First-principles data

## Ti3HfCN3 (R3m), (11-20) surface, 6.2 Å film
DFT-PBE results
mean nearest-neighbor separation: 2.024 angstrom
film thickness measured between the outermost atomic centers: 4.769 angstrom
shortest interatomic distance: 1.972 angstrom

## hcp cobalt (P6$_3$/mmc), (10$\bar{1}$0) slab, 6.5 Å thin film
DFT-PBE results
mean nearest-neighbor separation: 2.431 angstrom
film thickness measured between the outermost atomic centers: 4.864 angstrom
shortest interatomic distance: 2.424 angstrom

## LiBC$_5$ (Amm2), (010) slab, 3.8 Å thin film
DFT-PBE results
mean nearest-neighbor separation: 1.455 angstrom
film thickness measured between the outermost atomic centers: 2.563 angstrom
shortest interatomic distance: 1.252 angstrom

## In$_6$P$_5$As (Cm), (010) slab, 6.3 Å thin film
DFT-PBEsol results
mean nearest-neighbor separation: 2.534 angstrom
film thickness measured between the outermost atomic centers: 4.636 angstrom
shortest interatomic distance: 2.509 angstrom

## LaNi2As2 (I4/mmm), (101) surface, 7.6 Å film
DFT-r2SCAN results
mean nearest-neighbor separation: 2.435 angstrom
film thickness measured between the outermost atomic centers: 6.588 angstrom
shortest interatomic distance: 2.289 angstrom

## 4H-zinc selenide, (10$\bar{1}$0) slab, 3.5 Å thin film
DFT-r2SCAN results
mean nearest-neighbor separation: 2.367 angstrom
film thickness measured between the outermost atomic centers: 2.204 angstrom
shortest interatomic distance: 2.366 angstrom

## dinickel germanide (Pnma), (010) slab, 7.6 Å thin film
DFT-PBEsol results
mean nearest-neighbor separation: 2.352 angstrom
film thickness measured between the outermost atomic centers: 6.013 angstrom
shortest interatomic distance: 2.321 angstrom

## ZrNbN$_2$ (P$\bar{6}$m2), (11$\bar{2}$0) slab, 9.1 Å thin film
DFT-PBEsol results
mean nearest-neighbor separation: 2.133 angstrom
film thickness measured between the outermost atomic centers: 7.649 angstrom
shortest interatomic distance: 2.018 angstrom

## ZrHf$_2$CN$_2$ (P$\bar{3}$m1), (10$\bar{1}$0) slab, 5.6 Å thin film
DFT-PBE results
mean nearest-neighbor separation: 2.074 angstrom
film thickness measured between the outermost atomic centers: 4.218 angstrom
shortest interatomic distance: 2.036 angstrom

## FeTeSe (Pmn21), (100) surface, 7.5 Å film
DFT-PBE results
remark: doubtful
mean nearest-neighbor separation: 2.341 angstrom
film thickness measured between the outermost atomic centers: 5.879 angstrom
shortest interatomic distance: 2.249 angstrom

## titanium trisulfide (P2$_1$/m), sheet, layer count 1
PBE+D3(BJ) results
mean nearest-neighbor separation: 2.247 angstrom
vertical height h between the lowest and highest atoms: 5.673 angstrom
lattice constant a: 3.375 angstrom
unit cell dimension b: 4.919 angstrom

## Cs$_2$FI (R$\bar{3}$m), (11$\bar{2}$0) slab, 4.8 Å thin film
DFT-PBE results
mean nearest-neighbor separation: 3.061 angstrom
film thickness measured between the outermost atomic centers: 3.376 angstrom
shortest interatomic distance: 2.821 angstrom

## yttrium orthovanadate (I4$_1$/amd), (110) slab, 10.1 Å thin film
DFT-PBEsol results
mean nearest-neighbor separation: 1.801 angstrom
film thickness measured between the outermost atomic centers: 9.490 angstrom
shortest interatomic distance: 1.699 angstrom

## tantalum carbide, (001) film, roughly 11 Å in thickness, outermost Ta sites occupied by Nb
DFT-PBEsol results
mean nearest-neighbor separation: 2.173 angstrom
vertical height h between the lowest and highest atoms: 8.953 angstrom
substituent–host nearest-neighbor distance in the film: 2.095 angstrom

## Ta2WSi6 (C222), (001) surface, 13.1 Å film
DFT-PBE results
mean nearest-neighbor separation: 2.551 angstrom
film thickness measured between the outermost atomic centers: 11.10 angstrom
shortest interatomic distance: 2.522 angstrom

## MnFeNi2 (Pmmm), (110) surface, 6.3 Å film
DFT-PBE results
mean nearest-neighbor separation: 2.453 angstrom
film thickness measured between the outermost atomic centers: 4.502 angstrom
shortest interatomic distance: 2.423 angstrom